{"compound": "demicheleite-(I) (bismuth sulfide iodide)", "space_group": "Pnma", "system": "(010) slab, 4.2 Å thick", "method": "PW91", "remark": "doubtful: it includes the strain energy of another functional's geometry", "γ_surf [J/m2]": 0.1}
{"compound": "FePd (iron palladium)", "space_group": "P63/mmc", "system": "(10-10) slab, 6.9 Å thick", "method": "PBEsol", "γ_surf [J/m2]": 1.8}